{"formula": "Cu₂HgGeSeTe₃", "sg": "#8", "case": "under biaxial strain of -1.2% in the (001) plane", "xc": "r²SCAN", "distance from Hg to its farthest first-shell neighbor [Å]": 2.831, "strain perpendicular to the (001) plane [%]": 1.528}
{"formula": "TaFeAs (tantalum iron arsenide)", "sg": "#189", "xc": "HSE06", "remark": "doubtful: it relaxed to a cell whose proportions differ from the given one's by over 8%", "theoretical band gap [eV]": 0.0}
{"formula": "Cd3BiCl3", "sg": "Pm", "xc": "r²SCAN", "remark": "doubtful: the cells may differ in a second way, such as a distortion that only some of them made, so their differences needn't come from the stated change", "harmonic mean of the directional hole effective masses [m0]": 0.245, "modulus of rigidity (Hill average) [GPa]": 5.91, "Hill-averaged Young's modulus [GPa]": 15.48}
{"formula": "Pb3SiC", "sg": "Cm", "xc": "SevenNet-l3i5 (machine-learned potential)", "remark": "doubtful: it relaxed to a cell whose proportions differ from the given one's by over 8%", "modulus of rigidity (Hill average) [GPa]": 4.65, "Hill-averaged Young's modulus [GPa]": 13.10, "νH": 0.407, "polycrystalline longitudinal sound velocity [km/s]": 1.954, "polycrystalline shear wave velocity [km/s]": 0.773, "Debye temperature derived from elastic moduli [K]": 85.65}
{"formula": "Ag2AsOF5", "sg": "Imm2", "case": "-2% biaxial strain in the (001) plane", "xc": "r²SCAN", "theoretical direct gap Eg,dir [eV]": 1.787}
{"formula": "Al-V-Mo compound AlV₄Mo₅", "sg": "#123", "case": "keeping the AlNb₄Mo₅ lattice", "xc": "PBEsol", "N(E) within ~0.2 eV of EF [states/eV per atom]": 1.189}
{"formula": "CsCdAs3O6", "sg": "R3", "xc": "r²SCAN", "remark": "doubtful", "harmonic mean of the directional hole effective masses [m0]": 1.087}
{"formula": "4H-SiC", "sg": "P63mc", "case": "+3.6% shear strain between [1-100] and [0001]", "measured": "unstrained SiC (4H, P63mc): hole mass = 1 m_e (density-of-states)", "xc": "GFN1-xTB (tight binding)", "harmonic mean of the directional hole effective masses [m0]": 0.992, "energy difference ΔE with respect to the unstrained lattice [meV/atom]": 5.205, "shearing stress [GPa]": 4.093}
{"formula": "Zr2Pt2GaAl", "sg": "P-6m2", "xc": "HSE06", "N(E) within ~0.2 eV of EF [states/eV per atom]": 0.445}
{"formula": "HfTiTa₂Si₄ (hafnium titanium tantalum silicide)", "sg": "#47", "xc": "r²SCAN", "N(E) within ~0.2 eV of EF [states/eV per atom]": 0.454}
{"formula": "Cd₂GeSiAs₄", "sg": "#1", "case": "keeping the Hg₂GeSiAs₄ lattice", "xc": "r²SCAN", "average nearest-neighbor distance [Å]": 2.428, "mean bond length between the Cd site and its 4 nearest neighbours [Å]": 2.618}
{"formula": "Hf3Ge2", "sg": "P4/mbm", "case": "at 2.5 GPa", "xc": "MS-PBEl", "N(E) within ~0.2 eV of EF [states/eV per atom]": 0.689}